Computed values

A sheet of InSiTeS2 was studied in vdW-DF3-opt2, where its electron affinity (EA) equals 4.54 eV. A (101)-oriented surface of LiBiF<sub>4</sub> (lithium bismuth fluoride) (space group I4<sub>1</sub>/a, no. 88) (slab thickness = 4.8 Å) was studied in DFT (LDA), where its electron affinity (EA) equals 2.05 eV. Within vdW-DF3-opt1, the (100) Sn<sub>2</sub>Mg<sub>2</sub>GeO<sub>8</sub> surface (space group C2/m, no. 12) (slab thickness = 15.0 Å) is found to have an electron affinity (EA) of 3.86 eV. the (0001) diindium tritelluride surface (space group R-3c, no. 167) (slab thickness = 6.7 Å) was studied in DFT-PBEsol, where its electron affinity (EA) equals 4.96 eV. The (110) surface of BaAg2SiSe2Te2 (space group Fmm2) (14.5 Å film) was studied in PBEsol+SOC, where its electron affinity (EA) equals 3.92 eV. Within DFT-HSE06, the (110) surface of MgZrNi2Bi2 (space group I-42d) (10.9 Å film) is found to have an electron affinity (EA) of 3.80 eV. A sheet of MgSnSi2O6 was studied in revTPSS (remark: doubtful), where its electron affinity (EA) equals 0.73 eV. Within vdW-DF2, the (110) SnGe<sub>2</sub>Se<sub>2</sub>Te surface (space group Cmc2<sub>1</sub>, no. 36) (slab thickness = 11.4 Å) is found to have an electron affinity (EA) of 3.94 eV. A (11-20)-oriented surface of CaAuP (calcium gold phosphide) (space group P6<sub>3</sub>/mmc, no. 194) (slab thickness = 6.3 Å) was studied in DFT-PBEsol, where its electron affinity (EA) equals 4.21 eV. An ultrathin sheet of Ga<sub>6</sub>Te<sub>3</sub>SeS<sub>2</sub> (space group Cm, no. 8) (layer count 1) was studied in r2SCAN+rVV10+SOC (remark: doubtful), where its electron affinity (EA) equals 3.49 eV. Within WC, the (010) strontium titanium oxide surface (space group P2<sub>1</sub>/m, no. 11) (slab thickness = 3.8 Å) is found to have an electron affinity (EA) of 1.10 eV. Measurements on SrTiO3 (Pm-3m) find an electron affinity of 3.9 eV. Within DFT-r2SCAN, the (10-10) surface of Ca2PbBr6 (space group P-31m) (12.6 Å film) is found to have an electron affinity (EA) of 2.54 eV. the (100) Cd<sub>5</sub>S<sub>3</sub>Se<sub>2</sub> surface (space group Immm, no. 71) (slab thickness = 7.7 Å) was studied in DFT-HSE06 (remark: doubtful: this k-mesh is coarse for a metal), where its electron affinity (EA) equals 4.60 eV. A sheet of AgNCO (space group P21/m) (3 layers) was studied in r2SCAN+D4, where its electron affinity (EA) equals 4.34 eV. Within optB88-vdW, the (010) tantalum(IV) oxide surface (space group P2<sub>1</sub>/c, no. 14) (slab thickness = 7.2 Å) is found to have an electron affinity (EA) of 4.13 eV. Within DFT-PBEsol, the (11-20) surface of BaRu2O6 (space group P-31m) (5.3 Å film) is found to have an electron affinity (EA) of 4.69 eV. A (110)-oriented surface of K<sub>2</sub>NiO<sub>2</sub> (potassium nickel oxide) (space group I4/mmm, no. 139) (slab thickness = 8.3 Å) was studied in DFT-r2SCAN, where its electron affinity (EA) equals 2.53 eV. Within DFT-HSE06, a neutral Hf vacancy in a sheet of Hf2SnS6 (36-atom cell) is found to have an electron affinity (EA) of 5.43 eV. A (11-20)-oriented surface of KScSe<sub>2</sub> (potassium scandium selenide) (space group R-3m, no. 166) (slab thickness = 9.9 Å) was studied in DFT-HSE06, where its electron affinity (EA) equals 2.54 eV. the (11-20) In<sub>4</sub>P<sub>3</sub>As surface (space group R3m, no. 160) (slab thickness = 10.5 Å) was studied in DFT-PBEsol, where its electron affinity (EA) equals 4.16 eV. A (100)-oriented surface of KAuBr<sub>3</sub> (potassium gold bromide) (space group C2/m, no. 12) (slab thickness = 10.8 Å) was studied in HISS, where its electron affinity (EA) equals 5.03 eV. Within HSEsol, germanium incorporated on the silicon sublattice (GeSi) in a sheet of silicon monophosphide (1/32 substitution) is found to have an electron affinity (EA) of 4.36 eV. the (001) anti-B-sesquioxide-type trimagnesium dinitride surface (slab thickness = 10.6 Å) was studied in DFT-HSE06, where its electron affinity (EA) equals 3.61 eV. the (101) MnK<sub>2</sub>Cl<sub>4</sub>Br<sub>2</sub> surface (space group I4/mmm, no. 139) (slab thickness = 11.3 Å) was studied in vdW-DF-C09, where its electron affinity (EA) equals 5.21 eV. An ultrathin sheet of gallium(I) chloride (space group C2/m, no. 12) (2-layer) was studied in MS0, where its electron affinity (EA) equals 3.76 eV. Within DFT-HSE06, a (11-20)-oriented surface of Ir<sub>2</sub>InO<sub>6</sub> (iridium indium oxide) (space group P-31m, no. 162) (slab thickness = 5.1 Å) is found to have an electron affinity (EA) of 5.51 eV. Within DFT-HSE06, the (010) AlCuSTe surface (space group Cc, no. 9) (slab thickness = 11.9 Å) is found to have an electron affinity (EA) of 3.76 eV. Within DFT-PBEsol, the (111) vacancy-ordered double perovskite rubidium hexachlorozirconate surface (slab thickness = 5.8 Å) is found to have an electron affinity (EA) of 3.25 eV. Within DFT-r2SCAN, a (10-10)-oriented surface of Sr<sub>2</sub>CaO<sub>3</sub> (strontium calcium oxide) (space group P-3m1, no. 164) (slab thickness = 6.1 Å) is found to have an electron affinity (EA) of 1.83 eV. Within DFT-PBEsol, the (100) Sn<sub>3</sub>Ge<sub>2</sub>Si surface (space group I-4m2, no. 119) (d<sub>slab</sub> = 4.3 Å, hydrogen termination) is found to have an electron affinity (EA) of 3.37 eV. the (001) rubidium triiodide surface (space group Pnma, no. 62) (slab thickness = 14.7 Å) was studied in DFT-r2SCAN, where its electron affinity (EA) equals 4.18 eV. Within DFT-HSE06, a (11-20)-oriented surface of BeZn<sub>3</sub>Se<sub>4</sub> (beryllium zinc selenide) (space group R3m, no. 160) (slab thickness = 7.8 Å) is found to have an electron affinity (EA) of 3.21 eV.